Simulation summary

When a WAlO4(110) slab (space group C2/m, No. 12) (slab thickness = 4.8 Å) is calculated with r2SCAN, the EA is 3.84 eV.
We ran HSEsol on an ordered PbS0.5Se0.5(110) slab (space group I4_1/amd, No. 141) (slab thickness = 8.5 Å) and found that its EA is 3.27 eV.
When a SrNiO3(001) slab (space group Pnma, No. 62) (slab thickness = 5.3 Å) is calculated with HISS (remark: doubtful: this k-mesh is coarse for a metal), the EA is 5.19 eV.
We ran PBEsol on an elpasolite K2NaCrF6(110) slab (slab thickness = 8.8 Å) and found that its EA is 2.72 eV.